At the r2SCAN level, Ag2CdGeTe4 in I-42m (-1.5% [100] uniaxial strain) shows a length of lattice vector c of 12.82 angstrom, a ρ of 5.885 g/cm3, a mean nearest-neighbour distance of 2.691 angstrom, a d_min(Te–first shell) of 2.625 angstrom, a longest Te bond length in the first coordination shell of 2.872 angstrom and an avg. transverse strain εT of 0.623 %.
At the PBEsol level, Fe2ZrGa2 in I4/mmm (remark: doubtful) shows a length of lattice vector c of 11.09 angstrom.
According to HSE06, Cs3Na3P2 in P3m1 (remark: doubtful: two programs disagree under PBEsol) has a length of lattice vector c of 13.95 angstrom.
According to PBEsol, C8H28F10N4O2Ti2 in P2_1/c (remark: not the ground state) has a length of lattice vector c of 11.89 angstrom, a ρ of 1.794 g/cm3, a mean nearest-neighbour distance of 1.232 angstrom, a conventional unit-cell parameter β of 122.6 °, a d_min(C–first shell) of 1.098 angstrom and a longest C bond length in the first coordination shell of 1.103 angstrom.